Simulation summary

α-quartz SiO2 [P3221], +2.4% biaxial strain in the (0001) plane, other dimensions held by DFT (PBEsol) → lowest Γ-point phonon frequency excluding acoustic modes (imaginary reported as negative) 101.6 cm^-1, mean high-frequency relative permittivity 2.416, n_∞ (orientational average) 1.554, Δn (n_e − n_o) 0.002; vs experimental value: unstrained SiO2 (quartz, P3121): refractive index = 1.544 (at 589 nm, birefringent), size of the birefringence = 0.00906 (single crystal, at 632.8 nm); unstrained SiO2 (α-quartz, P3121): electronic permittivity = 2.4